Computed values

compound & symmetry & system & functional & remark & E_surf [J/m2] \\
\hline
MoScO₃ & R3c, rhombohedral & (0001) slab & r²SCAN+U & may be polar & 1.70 \\
AgOF & P-1 & (11-4) surface & DFT-r2SCAN & - & 0.24 \\
GeBr₂ & Fd3̄m, cubic & (111) slab & DFT-r2SCAN & - & 0.06 \\
LaCa₃Sb₃ & R3c, rhombohedral & (123̄2) slab & r²SCAN+rVV10 & - & 0.88 \\
Cr2TeSe & P-6m2 & (11-24) surface & DFT-r2SCAN & - & 0.49 \\
NiCoThLa₁₀Sb₁₁ & P1, triclinic & (1̄11) slab & DFT-r2SCAN & - & 0.85 \\
CsK₄BaMg₈Ga₈(NO)F₄₈·2H₂O & P1, triclinic & (1̄11) slab & DFT-r2SCAN & may be polar & 0.52 \\
Be₇BO₇N & P3m1, trigonal & (112̄1) slab & DFT-r2SCAN & may be polar & 1.93 \\